When tetrakis(dimethylamido)hafnium adsorbed on a full inhibitor layer of 1,2-ethanedithiol (bound by ethanedithiol + OH* → C2H5S2* + H2O; 3.3 per nm²) on a-HfO$_2$ slab with 6.7 surface OH per nm² (1.19 nm² supercell) is calculated with transition-state theory on ωB97M-V//r²SCAN+rVV10 (remark: not checked against measurements; one patch of a glass that a learned potential made; with estimated vibrations), the Arrhenius parameter E$_a$ of molecular desorption at 250 °C is 0.94 eV, the log10 of the first-order rate constant for molecular desorption in s⁻¹ at 150 °C is 9.2, the log10 of the first-order rate constant for molecular desorption in s⁻¹ at 250 °C is 11.4 and the log10 of the first-order rate constant for molecular desorption in s⁻¹ at 350 °C is 12.8.